Simulation summary

vacuum-separated HfO$_2$ (110) slab containing 8 cation layers and constructed from the monoclinic structure (space group P21/c), with 3 HCl taken up on each face per 38 Å² cell; one-shot HSE06 on r²SCAN+rVV10 orbitals and geometries (remark: this method missed its lab check; some molecules are loosely bound and turn easily; sensitive to the arrangement of H; the k-mesh can miss a band edge); IP (bulk VBM, higher-vacuum-level side): 9.55 eV; depth of the bulk valence band maximum below the lower of the two surface vacuum levels: 9.51 eV